| Crystal | System | Functional | Remark | Reactant adsorption energy (negative if bound) [eV] | Overall reaction energy ΔE (isolated reactants → isolated products) [eV] | E(separated products) − E(separated reactants) at the best site found [eV] | ΔE_rxn from separated reactants to products still adsorbed on the surface [eV] | Volatile by-product desorption energy [eV] |
|---|---|---|---|---|---|---|---|---|
| α-cristobalite SiO₂(101) surface with 4.9 single silanol groups/nm² | reaction Zr-O-H* + Ti(OMe)4 → Zr-O-Ti(OMe)3* + MeOH (next cycle's ligand exchange; following O-H* + ZrCl4 → O-ZrCl3* + HCl and then O-ZrCl3* + H2O → O-ZrCl2(OH)* + HCl and then O-ZrCl2(OH)* + H2O → O-ZrCl(OH)2* + HCl and then O-ZrCl(OH)2* + H2O → O-Zr(OH)3* + HCl; the grafted Zr is bonded to one O and one OH of the surface), cell area 1.63 nm² | rev-vdW-DF2//r2SCAN+rVV10 | not checked against measurements | -1.90 | -0.73 | -0.78 | -1.86 | 1.13 |